Computed values

With r2SCAN ΔSCF on r2SCAN+rVV10 geometries, we obtain for a C atom (bonded to 3 H and C) of intact adsorbed EtSH on dehydrated a-SiO2 (strained, exposed Si sites, 1.4 free OH nm⁻²) (surface coverage 0.69 nm⁻²) (remark: its lab check passed, but had no case like this; one small patch, and a learned potential made the glass; the surface is metastable, as it has a lower form; at best metastable, as a reacted form is lower) a core-level C 1s binding energy (from the vacuum level of the adsorbate-free surface, calibrated to one measured line) of 291.34 eV.
Calculations on interstitial carbon in 4H-SiC (4H polytype, charge +1, spin 1/2, about C1 symmetry, nucleus: Si with 4 C at 1.83 to 1.87 Å, 1.83 Å from the atom with the most spin) with PBEsol on HSE06 geometries yield a net spin on the atom (in its Voronoi cell) of 0.022 electrons.
Calculations on the gas-phase ion-pair formation e⁻ + NiClBr → NiCl⁺ + Br⁻ + e⁻ with ωB97M-V//ωB97X-D3(BJ) (remark: not checked against measurements) yield a thermochemical threshold energy at 0 K of 9.08 eV.
Calculations on a free-standing [110] NW (diameter 0.41 nm) of TaP [No. 109] (4-atom Ta2P2 repeat unit, axial transport at 300 K) with r2SCAN (remark: not checked against measurements; magnetic here, unlike the bulk, perhaps spuriously) yield a ballistic conductance (Fermi level shifted by -0.2 eV) of 1.26 G₀, a ballistic conductance (Fermi level shifted by -0.1 eV) of 1.89 G₀, a ballistic conductance (Fermi level shifted by +0.1 eV) of 2.00 G₀ and a ballistic conductance (Fermi level shifted by +0.2 eV) of 2.01 G₀.